CrBrI2 [Amm2] was studied in SevenNet-l3i5 (machine-learned potential) (remark: not the ground state; doubtful: it includes the strain energy of another functional's geometry), where its energy relative to the Ama2 structure equals -3.37 meV/atom. chalcopyrite silver aluminum disulfide [I-42d] was studied in LDA, where its energy relative to the Ama2 structure equals -94.92 meV/atom. Ti2TaIr [P4/mmm] was studied in RPA@r2SCAN, where its energy relative to the Ama2 structure equals 45.50 meV/atom.